Calculated properties

* vacant N site near the boundary between Si3N4 and GaN(1-100), layer: amorphous Si3N4, distance from interface 2: 5.2 Å, bonded atoms: 3 Si: hybrid DFT (HSE06) (remark: one site in one model; its rebonding leaves an atom further out short of a bond; this method missed its lab check) Fermi contact coupling of 29Si at the atom carrying the most spin, charge state +2 -955.5 MHz
* H-decorated B_Si near the (001) Si–HfO2 interface, at a depth of 8.6 Å in Si, measured from interface 1 between its upper (001) face and HfO2: hybrid DFT (HSE06) (remark: one site in one model; this method missed its lab check) Fermi contact coupling of 29Si at the atom carrying the most spin, charge state -1 -176.4 MHz
* a Si vacancy near the interface of SiO2 on relaxed Si0.25Ge0.75(001), 1.0 Å into the Si0.25Ge0.75 from interface 1, at a site bonded to 1 Ge + 1 O + 2 Si: hybrid DFT (HSE06) (remark: one site in one model; this method missed its lab check) Fermi contact coupling of 29Si at the atom carrying the most spin, charge state -1 -276.1 MHz
* near-interface O vacancy in HfSiO4/Si(001), 7.4 Å on the HfSiO4 side of interface 2, the lower Si(001)/HfSiO4 interface, site bonded to 1 Hf, 1 Si: hybrid DFT (HSE06) (remark: one site in one model; this method missed its lab check) Fermi contact coupling of 29Si at the atom carrying the most spin, charge state +1 -995.5 MHz
* a-ZrO2/a-SiO2 interface with a nearby oxygen vacancy, layer: amorphous SiO2, distance from interface 2: 2.7 Å, bonded atoms: 2 Si: hybrid DFT (HSE06) (remark: one site in one model; this method missed its lab check) Fermi contact coupling of 29Si at the atom carrying the most spin, charge state +1 -1120.5 MHz
* a Si vacancy with added 3 H near the interface of Si2N2O on Si(001), 3.5 Å into the Si from interface 1: hybrid DFT (HSE06) (remark: one site in one model; this method missed its lab check) Fermi contact coupling of 29Si at the atom carrying the most spin, charge state 0 -243.1 MHz
* single Si vacancy in the near-interface region of SiO2 on (111)-oriented Si, 1.5 Å deep on the Si side of interface 2, 4 Si bonds at the site: hybrid DFT (HSE06) (remark: one site in one model; the defect moves or rebonds away from this site; this method missed its lab check) Fermi contact coupling of 29Si at the atom carrying the most spin, charge state +1 -243.6 MHz
* single O vacancy in the near-interface region of an amorphous SiO2/(-201)-oriented β-Ga2O3 structure, layer: amorphous SiO2, distance from interface 1: 5.7 Å, bonded atoms: 2 Si: hybrid DFT (HSE06) (remark: one site in one model; this method missed its lab check) Fermi contact coupling of 29Si at the atom carrying the most spin, charge state +1 -266.4 MHz
* O vacancy near the interface between amorphous SiO2 and monolayer MoS2, SiO2 on top, layer: amorphous SiO2, distance from interface 1: 6.1 Å, bonded atoms: 2 Si: HSE06+D3(BJ) (remark: one site in one model; this method missed its lab check) Fermi contact coupling of 29Si at the atom carrying the most spin, charge state +1 -1190.6 MHz
* H interstitial near the interface between HfO2/SiO2 and Si0.75Ge0.25(001) strained to Si, 0.6 Å into the Si0.75Ge0.25 from interface 1, the upper (001) face of Si0.75Ge0.25 against SiO2, bonded to 2 Si at charge +1, bonded to 1 Si at charge -1: hybrid DFT (HSE06) (remark: one site in one model; this method missed its lab check) Fermi contact coupling of 29Si at the atom carrying the most spin, charge state 0 -196.9 MHz
* N vacancy near the interface of SiO2 on Si3N4 (model 2), layer: amorphous Si3N4, distance from interface 2: 1.2 Å, bonded atoms: 3 Si: hybrid DFT (HSE06) (remark: one site in one model; this method missed its lab check) Fermi contact coupling of 29Si at the atom carrying the most spin, charge state 0 -628.1 MHz